We ran GGA-PBEsol on the (010) facet of Ta2O5 (tantalum pentoxide) in Pmmn, no. 59 (13.0 Å film) and found that its ionization potential is 5.64 eV.
When P_Si (site 6 of 14) in GeSi7 in Pm, no. 6 (7.14% P) is calculated with GGA-PBEsol, the lattice constant a is 7.750 Å, the lattice constant b is 3.875 Å, the lattice constant c is 10.73 Å, the mean distance from the doped site to its 4 nearest neighbours is 2.321 Å and the change in volume per atom is -1.536 %.